[r²SCAN] low-density a-InGaZnO4 (ρ = 5.53 g/cm³), O atom (bonded to 2 Ga and 1 Zn; 3.79 Å from the defect) at interstitial H (charge +1; as a hydroxyl; nearest metals Zn at 2.5 Å, Ga at 2.5 Å, Zn at 2.5 Å, Ga at 2.7 Å and Zn at 3.0 Å) (remark: such values missed their lab check; a learned potential made the glass): nuclear quadrupole coupling constant C_Q of ¹⁷O = 4.62 MHz, η (EFG) = 0.35